In2AlSc5N8 (space group P2); GGA-PBE (remark: doubtful: it includes the strain energy of another functional's geometry); mixing energy relative to Sc5Al3N8 and Sc5In3N8 in the Cmm2 structure: 16.66 meV/atom